According to r2SCAN meta-GGA, ordered Ba1.5Sr1.5Pd2 [Amm2, orthorhombic] has an interband ε2 (3 eV) of 8.0 and an interband ε2 (5 eV) of 3.0.
At the r2SCAN meta-GGA level, YPt2ZnAl [I-4m2, tetragonal] shows an interband ε2 (0.5 eV) of 64, an interband ε2 (0.75 eV) of 51, an interband ε2 (1 eV) of 37, an interband ε2 (1.25 eV) of 31, an interband ε2 (1.5 eV) of 16 and an interband ε2 (2 eV) of 10.